DFT results

Mg3Ti13C8 (space group No. 221) / r²SCAN / magnetic moment: 0.00 μB/atom
Ca4NiO6 (space group No. 167) / r²SCAN / crystallographic density D_x: 3.96 g cm⁻³ / E_hull (compound itself excluded from the hull): -9 meV atom⁻¹ / crystal binding energy relative to isolated atoms: 5.37 eV per atom
WPt (space group Pmma) / OFR2 / E_form: -0.25 eV per atom
Si2O3S2 (space group C2/c), (10-1) surface / r²SCAN / specific surface energy: 1.01 J/m²
LuAu3Sc2O6 (space group No. 193) / HSE06 / computed E_g: 3.17 eV
thallium metavanadate (space group No. 15) / r²SCAN / crystallographic density D_x: 5.61 g cm⁻³ / crystal binding energy relative to isolated atoms: 5.15 eV per atom; vs experimental value: TlVO3 (Pbcm): density = 6.09 g/cm³ (290 K)
ScZrN2 (space group R-3m) / r²SCAN / E_form: -2.10 eV per atom
ReAu5Bi3Sb9 (10-11) (space group No. 147) / the study of adsorption in HSE06+D4 (starting from r²SCAN's structures) / E_ads of COOH (HSE06+D4): -1.05 eV / E_ads of HCOO (HSE06+D4): -1.06 eV / HSE06+D4 adsorption energy difference (COOH minus HCOO): 0.02 eV